DFT (PBEsol) run on Ca6LaTe8 (space group I4/mmm), neutral H_i center, 30-atom cell, μi = μi(pure element) finished: energy of formation = 0.0 eV
PET-OMAD-S (machine-learned potential) run on AsGeLa2Ni2 (space group P-6m2), neutral Ge_i center, 24-atom cell, μi = μi(pure element) finished: energy of formation = 0.1 eV
DFT (PBEsol) run on Co2NiRb2S4 (space group Fmmm), neutral V_Co center, 36-atom cell, μi = μi(pure element) finished: energy of formation = 1.5 eV
HSE06 hybrid DFT run on Ca2ZrPd9 (space group P4/mmm), neutral Pd vacancy (site 3 of 4), 24-atom cell, from the pure elements (remark: doubtful: it includes the strain energy of another functional's geometry) finished: energy of formation = 1.3 eV
TM run on Cd7STe6 (space group R3m), neutral V_Te center (site 5 of 6), 42-atom cell, μi = μi(pure element) (remark: doubtful: it includes the strain energy of another functional's geometry) finished: energy of formation = 2.6 eV
HSE06 hybrid DFT run on RbTlIn2I4 (space group P2/m), neutral In-on-Tl antisite, 32-atom cell, from the pure elements finished: energy of formation = 0.5 eV
r2SCAN meta-GGA run on Cd2GaNaO4 (space group I-42m), neutral V_Na center, 40-atom cell, μi = μi(pure element) finished: energy of formation = 4.6 eV
r2SCAN+SOC run on AgAuPd6 (space group P4/mmm), neutral V_Pd center (next to 4 Ag and 8 Pd), 32-atom cell, μi = μi(pure element) (remark: doubtful: it includes the strain energy of another functional's geometry) finished: energy of formation = 1.2 eV
r2SCAN+rVV10 run on GaHfMn4 (space group F-43m), neutral Ga_Hf center, 24-atom cell, μi = μi(pure element) (remark: doubtful) finished: energy of formation = 1.6 eV
optPBE-vdW run on Ca2Pt4NiGe3 (space group P-4m2), neutral H interstitial, 30-atom cell, from the pure elements (remark: doubtful: it includes the strain energy of another functional's geometry) finished: energy of formation = 0.2 eV
r2SCAN meta-GGA run on SSeZn2 (space group Pmc21), neutral V_Zn center (site 4 of 4), 32-atom cell, μi = μi(pure element) finished: energy of formation = 4.1 eV
r2SCAN meta-GGA run on Mo2P3 (space group P-6m2), neutral V_Mo center, P-rich case, periodic cell with 35 atoms finished: energy of formation = 2.4 eV
DFT (PBEsol) run on NiSi2 (space group I4/mmm), neutral Ni vacancy, under -0.75% of biaxial strain in the (001) plane, 24-atom cell, Ni-rich finished: energy of formation = 2.4 eV
HSE06 hybrid DFT run on Ta3W2N5 (space group Amm2), neutral Ta vacancy (site 3 of 3), 50-atom cell, from the pure elements (remark: doubtful: it includes the strain energy of another functional's geometry) finished: energy of formation = 0.7 eV
SevenNet-l3i5 (machine-learned potential) run on Sr8Sb5Te (space group I-4), neutral Sb vacancy (site 2 of 2), 28-atom cell, from the pure elements finished: energy of formation = 1.8 eV
r2SCAN meta-GGA run on Al2Fe5Si (space group Fmmm), neutral Si_Al center, 32-atom cell, μi = μi(pure element) (remark: doubtful: it includes the strain energy of another functional's geometry) finished: energy of formation = -0.3 eV
HSE06 hybrid DFT run on AgO6Sr2W (space group C2/m), neutral V_Sr center, 30-atom cell, μi = μi(pure element) (remark: doubtful: it includes the strain energy of another functional's geometry) finished: energy of formation = 7.6 eV
DFT-LDA run on Cd2HgZn5S8 (space group P1), neutral Zn vacancy (site 4 of 5), 32-atom cell, from the pure elements (remark: doubtful: it includes the strain energy of another functional's geometry) finished: energy of formation = 4.2 eV
PET-OMat-S+D3(BJ) (machine-learned potential) run on Sb4SSeTe4 (space group R3m), neutral Te vacancy (site 3 of 4), 40-atom cell, from the pure elements finished: energy of formation = 1.8 eV
HSE06+D3(BJ) run on Hf4SSeTe6 (space group Pm), neutral V_Hf center (site 4 of 4), 24-atom cell, μi = μi(pure element) (remark: doubtful: it includes the strain energy of another functional's geometry) finished: energy of formation = 4.2 eV
DFT-LDA run on B2HgO6Sn (space group R-3), neutral B_Hg center, 40-atom cell, μi = μi(pure element) (remark: doubtful: it includes the strain energy of another functional's geometry) finished: energy of formation = 0.1 eV
HSE06 hybrid DFT run on Ti2Si3C5 (space group Imm2), neutral Si-on-Ti antisite, 50-atom cell, from the pure elements (remark: doubtful: it includes the strain energy of another functional's geometry) finished: energy of formation = 0.2 eV
DFT (PBEsol) run on Co4Ge2Si2Zr3 (space group Immm), neutral Co_Ge center, 33-atom cell, μi = μi(pure element) finished: energy of formation = 1.9 eV
SOGGA run on Ta8Zn (space group I4/mmm), neutral V_Ta center (next to 12 Ta and 2 Zn), Zn-rich case, periodic cell with 27 atoms (remark: doubtful: it includes the strain energy of another functional's geometry) finished: energy of formation = 3.5 eV